We ran r²SCAN on Ni₇Zn₂Ga₃ in #69 and found that its net magnetic moment μ is 0.00 μ_B/atom. We ran GGA-PBEsol on fluorite-type CoSi₂ in #225 and found that its net magnetic moment μ is 0.00 μ_B/atom.